{"formula": "Nb4N3", "sg": "I4/mmm", "case": "one Cl atom captured by the Nb monovacancy, lowest-energy Nb site, Cl coordinated by 5 Nb and 8 N", "xc": "r²SCAN+rVV10 on rescaled r²SCAN geometries", "remark": "not checked against measurements", "interstitial Cl–vacancy binding energy without zero-point correction (positive = attractive) [eV]": 2.84, "Cl–vacancy binding energy (relative to interstitial Cl, positive for attraction, with r2SCAN ZPE correction) [eV]": 2.85}
{"formula": "silver", "sg": "Fm-3m", "case": "Cl at a vacancy trap site, Cl adjacent to 12 Ag", "xc": "RPBE on rescaled r²SCAN geometries", "remark": "not checked against measurements", "interstitial Cl–vacancy binding energy without zero-point correction (positive = attractive) [eV]": 2.35, "Cl–vacancy binding energy (relative to interstitial Cl, positive for attraction, with r2SCAN ZPE correction) [eV]": 2.37}
{"formula": "Nb", "sg": "Im-3m", "case": "Cl trapped at a vacancy, Cl next to 5 Nb", "xc": "RPBE on rescaled r²SCAN geometries", "remark": "not checked against measurements", "interstitial Cl–vacancy binding energy without zero-point correction (positive = attractive) [eV]": 2.66, "Cl–vacancy binding energy (relative to interstitial Cl, positive for attraction, with r2SCAN ZPE correction) [eV]": 2.69}
{"formula": "tungsten mononitride", "sg": "Pm-3m", "case": "one Cl atom captured by the W monovacancy, Cl coordinated by 3 W and 7 N, host N displaced from the lattice sites", "xc": "PBEsol on rescaled r²SCAN geometries", "remark": "not checked against measurements; the lowest interstitial has a host atom off its site, which may take a high barrier to reach; in the undisturbed crystal it would dissolve less, bind to vacancies much more strongly and perhaps move faster", "interstitial Cl–vacancy binding energy without zero-point correction (positive = attractive) [eV]": 4.09, "Cl–vacancy binding energy (relative to interstitial Cl, positive for attraction, with r2SCAN ZPE correction) [eV]": 4.10}